SiO2(101) surface (α-cristobalite) bearing 4.9 OH/nm² as single silanols, reaction O-Mg(C5H5)* + H2O + H2O → O-Mg(OH)* + CpH + H2O (co-reactant's ligand exchange; following O-H* + MgCp2 → O-Mg(C5H5)* + CpH; the grafted Mg is bonded to one O and one OH of the surface), surface cell area 1.63 nm²
functional: r²SCAN+rVV10
remark: not checked against measurements
coadsorption energy of the two molecules prior to reaction (negative when bound): -2.05 eV
energy of the separated products relative to the separated reactants: -0.08 eV
E_rxn with the gaseous product still adsorbed, relative to the separated reactants: -1.70 eV
combined desorption energy of both gas-phase products: 1.62 eV

Si(111) with one H on each top Si atom, etch step (*Si)2SiF2 + HF(g) + HF(g) → (*Si)SiF3 + *SiH + HF(g) (HF breaking the Si-Si back bond, with a second HF as the proton's relay; once the site has reacted with 1 HF), surface unit cell of 1.15 nm²
functional: ωB97M-V//r²SCAN+rVV10
remark: not checked against measurements
coadsorption energy of the two molecules before reaction (negative = bound): -0.67 eV
ΔE (separated reactants → separated products): -1.30 eV
energy change from the separated reactants to the products as adsorbed, desorption not included: -1.53 eV
ΔE_des of the gaseous product: 0.23 eV